With DFT-PBE, we obtain for In2GaAl4P7 (space group Imm2) an enthalpy of formation of -0.47 eV/atom.
Calculations on NbO2 (space group I41/amd) with rSCAN (remark: doubtful: it includes the strain energy of another functional's geometry) yield an enthalpy of formation of -2.79 eV/atom. When NbO2 (I41/a) is measured, the formation enthalpy is -796.2 kJ/mol (298 K).